First-principles data

The Sr-Ga pair (Sr(Zr)–Ga(Zr)) in monoclinic zirconium(IV) oxide [P2_1/c] (charge -3, atom: Sr with 7 O at 2.30 to 2.54 Å, part of the defect) was studied in HSE06 ΔSCF on r2SCAN geometries (remark: such values missed their lab check, which had only other elements), where its core-level Sr 3d binding-energy shift (relative to Sr on Zr's site at charge -2) equals 0.15 eV.

Sr on La's site next to a vacancy of O in hexagonal La2O3 [P-3m1] (charge -1, on the O site with 6 La at 2.73 Å, atom: Sr with 6 O at 2.42 to 2.88 Å, part of the defect) was studied in PBEsol ΔSCF on r2SCAN geometries (remark: such values missed their lab check, which had only other elements), where its core-level Sr 3d binding-energy shift (relative to Sr on La's site at charge -1) equals -0.35 eV.

The vacancy-La pair (v(Ti)–La(Sr)) in antiferrodistortive strontium titanium trioxide (charge -3, atom: Sr with 12 O at 2.52 to 3.05 Å, 3.2 Å from the defect) was studied in PBEsol ΔSCF on r2SCAN geometries (remark: such values missed their lab check, which had only other elements), where its core-level Sr 3d binding-energy shift (relative to the perfect crystal) equals 0.09 eV.

Within HSE06 ΔSCF on r2SCAN geometries, the Sr-Al pair (Sr(Hf)–Al(Hf)) in HfZrO4 (hafnium zirconate) [Pc] (polar orthorhombic phase, Hf and Zr in alternate (001) planes, charge -3, atom: Sr with 8 O at 2.34 to 3.06 Å, part of the defect) (remark: such values missed their lab check, which had only other elements) is found to have a core-level Sr 3d binding-energy shift (relative to Sr on Hf's site at charge -2) of 0.21 eV.